{"compound": "Tm3GaN", "space_group": "Pm-3m", "method": "PBE", "crystallographic density D_x [g/cm^3]": 9.71, "formation energy ΔE_cp relative to the most competing phases [meV atom⁻¹]": -11, "total DOS at the Fermi energy [per eV per atom]": 0.36}